GaTiSe3 (Pnma)
functional: r²SCAN+rVV10
occupied Se 4p band centre relative to the VBM: -3.38 eV

Pb3Se2S (#71)
functional: r²SCAN+rVV10
occupied S 3p band centre relative to the VBM: -2.71 eV

LiGeTe2 (#2)
functional: r²SCAN+rVV10
occupied Te 5p band centre relative to the VBM: -2.14 eV

Bi3CrSe6 (#11)
functional: r²SCAN+rVV10
occupied Se 4p band centre relative to the VBM: -2.79 eV

LiBa4Pa3S12 (#229)
functional: r²SCAN+rVV10
occupied S 3p band centre relative to the VBM: -1.91 eV

Tl2AgAsSe4 (P1)
functional: r²SCAN+rVV10
occupied As 4s band centre relative to the VBM: -12.15 eV
4p-projected electron count per As site in the occupied bands: 2.9
4p-projected electron count per Se site in the occupied bands: 4.4
occupied Se 4p band centre relative to the VBM: -2.30 eV

Cs3As2Br6Cl3 (#164)
functional: r²SCAN+rVV10
occupied Br 4p band centre relative to the VBM: -1.99 eV
3p-projected electron count per Cl site in the occupied bands: 5.6
occupied Cl 3p band centre relative to the VBM: -1.96 eV

Rb2MgZr2Te6 (#12)
functional: r²SCAN+rVV10
occupied Te 5p band centre relative to the VBM: -2.25 eV

US2I2 (#12)
functional: r²SCAN+rVV10
occupied I 5p band centre relative to the VBM: -2.18 eV

Rb2Ag2ThTe4 (#12)
functional: r²SCAN+rVV10
occupied Th 5f band centre relative to the VBM: -1.41 eV
5s-projected electron count per Te site in the occupied bands: 1.8
occupied Te 5s band centre relative to the VBM: -10.73 eV
5p-projected electron count per Te site in the occupied bands: 4.8
occupied Te 5p band centre relative to the VBM: -2.23 eV

AgInGeS3 (#63)
functional: DFT (r2SCAN)
occupied Ge 4s band centre relative to the VBM: -6.97 eV
4p-projected electron count per Ge site in the occupied bands: 2.0
3p-projected electron count per S site in the occupied bands: 4.6
occupied S 3p band centre relative to the VBM: -2.76 eV

In2Te2Se (#9)
functional: r²SCAN+rVV10
occupied Te 5p band centre relative to the VBM: -2.33 eV
4p-projected electron count per Se site in the occupied bands: 4.6
occupied Se 4p band centre relative to the VBM: -1.82 eV

NaBaNpBr6 (#163)
functional: r²SCAN+U
occupied Br 4p band centre relative to the VBM: -2.37 eV

cubic potassium hexachlorostannate (#225)
functional: r²SCAN+rVV10
occupied Cl 3p band centre relative to the VBM: -1.36 eV

KLiCeSe3 (P21/m)
functional: r²SCAN+rVV10
occupied Se 4p band centre relative to the VBM: -1.20 eV

As2SeS2 (#14)
functional: r²SCAN+rVV10
occupied S 3p band centre relative to the VBM: -2.74 eV

chromium antimony trisulfide (#62)
functional: r²SCAN+rVV10
occupied S 3p band centre relative to the VBM: -3.16 eV

RbPbMgCl6 (#163)
functional: r²SCAN+rVV10
occupied Cl 3p band centre relative to the VBM: -2.23 eV

KTlCl4 (I41/a)
functional: r²SCAN+rVV10
occupied Cl 3p band centre relative to the VBM: -0.98 eV

InTe (P-6m2)
functional: r²SCAN+rVV10
occupied Te 5p band centre relative to the VBM: -2.80 eV

KGdTe2 (#166)
functional: r²SCAN+rVV10
occupied Te 5s band centre relative to the VBM: -10.03 eV
5p-projected electron count per Te site in the occupied bands: 4.8
occupied Te 5p band centre relative to the VBM: -1.60 eV

La3AuS6 (#2)
functional: r²SCAN+rVV10
occupied S 3p band centre relative to the VBM: -1.73 eV

LiAgUTe3 (#63)
functional: r²SCAN+rVV10
occupied Te 5s band centre relative to the VBM: -10.64 eV
5p-projected electron count per Te site in the occupied bands: 4.5
occupied Te 5p band centre relative to the VBM: -2.07 eV

Cs2Sr2USe6 (#12)
functional: r²SCAN+rVV10
occupied Se 4p band centre relative to the VBM: -1.25 eV

LiBaLaTe3 (#63)
functional: r²SCAN+rVV10
occupied Te 5s band centre relative to the VBM: -9.80 eV
5p-projected electron count per Te site in the occupied bands: 5.0
occupied Te 5p band centre relative to the VBM: -1.44 eV

Ge2Se3S (Cm)
functional: r²SCAN+rVV10
occupied S 3p band centre relative to the VBM: -2.45 eV

Cs2KPmCl6 (#14)
functional: r²SCAN+rVV10
occupied Cl 3p band centre relative to the VBM: -0.66 eV

Rb2Li2PaS4 (#12)
functional: r²SCAN+rVV10
occupied S 3p band centre relative to the VBM: -3.31 eV

NaSn2VCl8 (#10)
functional: r²SCAN+U+rVV10
occupied Cl 3p band centre relative to the VBM: -2.78 eV

Rb2UI2Br4 (#12)
functional: r²SCAN+U
occupied I 5p band centre relative to the VBM: -1.14 eV
4p-projected electron count per Br site in the occupied bands: 5.4
occupied Br 4p band centre relative to the VBM: -1.98 eV

Cs3Ag2PuCl8 (#12)
functional: r²SCAN+U
occupied Pu 5f band centre relative to the VBM: -0.58 eV
3p-projected electron count per Cl site in the occupied bands: 5.6
occupied Cl 3p band centre relative to the VBM: -2.61 eV

Cu6TaVS8 (#115)
functional: DFT (r2SCAN)
occupied S 3p band centre relative to the VBM: -3.71 eV